Computed values

When a surface Al atom (bonded to 5 O, and to F of the adsorbate; 5.5 Å below the adsorbate-free surface's top heavy atom) beside reacted HF (split into F (on Al) and H (on O)) on a-Al2O3 with F coverage of 7.2 nm⁻² (areal coverage of 0.90 per square nanometer) is calculated with PBEsol ΔSCF on r2SCAN+rVV10 geometries (remark: its lab check passed, but had no case like this; one small patch, and a learned potential made the glass; the surface is metastable, as it has a lower form; its calibration, in a metal, may not carry over; other products may be lower), the core-level Al 2p3/2 binding energy (from the vacuum level of the adsorbate-free surface, calibrated to one measured line) is 80.90 eV.
We ran r2SCAN ΔSCF on r2SCAN+rVV10 geometries on a surface Al atom (bonded to 6 Ni and 3 Al, and to O of the adsorbate; 0.2 Å above the adsorbate-free surface's top heavy atom) beside intact adsorbed MoOCl4 on bare NiAl (110) substrate (areal coverage of 1.08 per square nanometer) (remark: its lab check passed, but had no case like this; may be in another magnetic state; its calibration, in a metal, may not carry over; at best metastable, as a reacted form is lower) and found that its core-level Al 2p3/2 binding energy (from the Fermi level, calibrated to one measured line) is 72.76 eV.
We ran HSE06 ΔSCF on r2SCAN+rVV10 geometries on an Al atom (in CH5AlN; bonded to N and C, and to 2 N of the surface) of the adsorbed product of the step N-AlMe2* + NH3 → N-AlMe(NH2)* + CH4 (earlier: AlMe3 monomer binds at N-H and loses Me as CH4) on AlN(10-10), with one NH2 on each top Al and one H on each top N (coverage 1.08 per nm²) (remark: its lab check passed, but had no case like this; its calibration, in a metal, may not carry over; the product may have lower forms) and found that its core-level Al 2p3/2 binding energy (from the vacuum level of the adsorbate-free surface, calibrated to one measured line) is 77.27 eV.
When an Al atom (in CH3Al; bonded to C, and to 3 Si and 3 Co of the surface) of reacted AlHMe2 (split into CH3Al (on Co and Si), H (on Co and Si) and CH3 (on Si)) on pristine CoSi2(111) terminated by a complete Si–Co–Si triple layer (areal coverage of 0.91 per square nanometer) is calculated with RPBE ΔSCF on r2SCAN+rVV10 geometries (remark: its lab check passed, but had no case like this; its calibration, in a metal, may not carry over; other products may be lower), the core-level Al 2p3/2 binding energy (from the Fermi level, calibrated to one measured line) is 72.69 eV.
We ran RPBE ΔSCF on r2SCAN+rVV10 geometries on a surface Al atom (bonded to 6 Ru and 4 Al, and to C of the adsorbate; level with the adsorbate-free surface's top heavy atom) beside intact adsorbed CH3 on bare RuAl (110) substrate (areal coverage of 1.00 per square nanometer) (remark: its lab check passed, but had no case like this; its calibration, in a metal, may not carry over) and found that its core-level Al 2p3/2 binding energy (from the Fermi level, calibrated to one measured line) is 72.20 eV.
We ran PBEsol ΔSCF on r2SCAN+rVV10 geometries on a surface Al atom (bonded to 6 Al, and to Br of the adsorbate; 0.3 Å above the adsorbate-free surface's top heavy atom) beside reacted HBr (split into Br (on Al) and H (on Al)) on bare Al(111) (coverage 0.91 per nm²) (remark: its lab check passed, but had no case like this; other products may be lower) and found that its core-level Al 2p3/2 binding energy (from the Fermi level, calibrated to one measured line) is 72.98 eV and its core-level Al 2p3/2 binding-energy shift (relative to the substrate's own line) is 0.34 eV.
We ran HSE06 ΔSCF on r2SCAN+rVV10 geometries on an Al atom (in CH4AlO; bonded to O and C, and to 2 O of the surface) of the adsorbed product of the step O-AlMe2* + H2O → O-AlMe(OH)* + CH4 (earlier: AlMe3 monomer binds at O-H and loses Me as CH4) on α-cristobalite SiO2(101) with 4.9 single silanols per nm² (coverage 0.61 per nm²) (remark: its lab check passed, but had no case like this; its calibration, in a metal, may not carry over; the product may have lower forms) and found that its core-level Al 2p3/2 binding energy (from the vacuum level of the adsorbate-free surface, calibrated to one measured line) is 79.63 eV.
When an Al atom (bonded to O and 2 C, and to 2 Mo of the surface) of intact adsorbed AlMe2(OiPr) on pristine molybdenum (110) substrate (areal coverage of 0.89 per square nanometer) is calculated with RPBE ΔSCF on r2SCAN+rVV10 geometries (remark: its lab check passed, but had no case like this; its calibration, in a metal, may not carry over; at best metastable, as a reacted form is lower), the core-level Al 2p3/2 binding energy (from the Fermi level, calibrated to one measured line) is 72.77 eV.
We ran HSE06 ΔSCF on r2SCAN+rVV10 geometries on an Al atom (bonded to 2 C and Cl, and to Si of the surface) of intact adsorbed AlMe2Cl on pristine p(2×2)-reconstructed Si(100) with buckled dimers (areal coverage of 0.85 per square nanometer) (remark: its lab check passed, but had no case like this; partly dissociated, with a bond stretched by over 18%; its calibration, in a metal, may not carry over; at best metastable, as a reacted form is lower) and found that its core-level Al 2p3/2 binding energy (from the vacuum level of the adsorbate-free surface, calibrated to one measured line) is 77.93 eV.
When an Al atom (in C2H6Al; bonded to 2 C, and to 4 W of the surface) of reacted AlMe2Cl (split into C2H6Al (on W) and Cl (on W)) on bare W(110) (coverage 0.88 per nm²) is calculated with PBEsol ΔSCF on r2SCAN+rVV10 geometries (remark: its lab check passed, but had no case like this; its calibration, in a metal, may not carry over; other products may be lower), the core-level Al 2p3/2 binding energy (from the Fermi level, calibrated to one measured line) is 72.31 eV.